Q: What does r²SCAN+rVV10 give for SrLa2SnO6 in R3, rhombohedral?
A: The hole conductivity effective mass (directional harmonic mean) is 1.531 m0.

Task: estimate the DFT-r2SCAN result for Ti3TaNb2W3Al3 in Cmm2, orthorhombic.
Answer: theoretical E_gap 0.00 eV

Q: What does r²SCAN+D3(BJ)-ATM give for Cs5F4Cl in C2/m, monoclinic (under +1.12% shear between [100] and [010])?
A: The E(ε) − E(0) is 0.183 meV atom⁻¹ and the shear stress component is 0.177 GPa.

Q: What does DFT-r2SCAN give for RuRh2Ga3 in P4/mmm, tetragonal?
A: The enthalpy of formation is -0.63 eV/atom.

Q: What does vdW-DF-cx give for rhombohedral MoS2 (at 2 GPa)?
A: The wavenumber of the lowest-lying optical phonon at the Brillouin zone centre (negative if imaginary) is 291.4 cm^-1.

Task: estimate the DFT-PBEsol result for In4Al4P3As5 in Cm.
Answer: vL (polycrystal) 5.074 km s⁻¹, polycrystalline shear wave velocity 2.780 km s⁻¹ and elastic Debye temperature θD 318.7 K

Task: estimate the DFT-PBEsol result for AuIrTe2 in R-3m, rhombohedral.
Answer: wavenumber of the lowest-lying optical phonon at the Brillouin zone centre (negative if imaginary) 53.49 cm^-1

Q: What does DFT-PBEsol give for Si4GeSn3 in R3m (-2% biaxial strain in the (0001) plane)?
A: The volume is 24.6 Å³/atom.

Task: estimate the DFT-PBEsol result for Ba5SrO2Se4 in C2/m, monoclinic.
Answer: bulk elastic modulus 34 GPa

Q: What does SCAN+rVV10 give for Mg2ScWS3O3 in P1 (remark: doubtful: it includes the strain energy of another functional's geometry)?
A: The mixing enthalpy with respect to R3 Mg2ScWO6 and R3 Mg2ScWS6 is 86.18 meV atom⁻¹.

Q: What does DFT-PBEsol give for Cd3Cu3S2Se4 in P-3m1, trigonal?
A: The enthalpy of formation is -0.28 eV/atom.

Task: estimate the HSE12s result for TiWVC3 in P3m1 (+1% biaxial strain in the (10-10) plane).
Answer: theoretical E_gap 0.00 eV